Computed values

Calculations on the (010) surface of FeCoNi (Imm2) (7.0 Å film) with GGA-PBEsol yield a specific surface energy of 2.81 J m-2.
With GGA-PBEsol, we obtain for the (010) surface of Ga3As2Sb (Cc) (7.1 Å film) a specific surface energy of 0.52 J m-2.
Calculations on the (11-20) surface of TlIn (R-3m) (8.7 Å film) with GGA-PBE yield a specific surface energy of 0.30 J m-2.
With GGA-PBE, we obtain for the (100) surface of Ti2SeS (Imm2) (5.0 Å film) a specific surface energy of 1.17 J m-2.
With PET-OMat-S (machine-learned potential), we obtain for the (100) surface of D022 TaAl3 (I4/mmm) (3.9 Å film) a specific surface energy of 1.85 J m-2.
With GGA-PBE, we obtain for the (010) surface of HfZrO4 (P21/m) (7.2 Å film) a specific surface energy of 0.92 J m-2.
With revTPSS, we obtain for the B4 MgSe(11$\bar{2}$0) surface (4.2 Å thin film) (remark: doubtful: it includes the strain energy of another functional's geometry) a specific surface energy of 0.41 J m-2.
With GGA-PBE, we obtain for the Ti$_{2}$Mo$_{2}$CN(100) surface (#44) (4.2 Å thin film) a specific surface energy of 1.97 J m-2.
With GGA-PBEsol, we obtain for the (11-20) surface of CaGa2P2 (P63/mmc) (7.7 Å film) (remark: doubtful: it includes the strain energy of another functional's geometry) a specific surface energy of 0.93 J m-2.
With PET-OMAD-S+D3(BJ) (machine-learned potential), we obtain for the ordered GaAs$_{0.8}$Sb$_{0.2}$(010) surface (#8) (6.1 Å thin film) a specific surface energy of 0.89 J m-2.
Calculations on the (010) surface of WMoC (Pna21) (6.1 Å film) with r²SCAN (remark: doubtful: it includes the strain energy of another functional's geometry) yield a specific surface energy of 3.16 J m-2.
Calculations on the β-CuAlO$_{2}$(100) surface (7.8 Å thin film) with PBEsol+U (remark: doubtful: it includes the strain energy of another functional's geometry) yield a specific surface energy of 1.51 J m-2.
With PET-OMat-S (machine-learned potential), we obtain for the (110) surface of MnFeNi2 (Pmmm) (8.3 Å film) a specific surface energy of 1.90 J m-2.
Calculations on the intermetallic TiNbCu$_{2}$(100) surface (#10) (9.6 Å thin film) with GGA-PBEsol yield a specific surface energy of 2.37 J m-2.
Calculations on the intermetallic RuCuAl$_{4}$(11$\bar{2}$0) surface (#166) (4.1 Å thin film) with GGA-PBEsol yield a specific surface energy of 1.53 J m-2.
Calculations on the Pb$_{6}$S$_{3}$Se$_{2}$Te(100) surface (#12) (6.4 Å thin film) with PET-MAD-S 1.6 (machine-learned potential) yield a specific surface energy of 0.50 J m-2.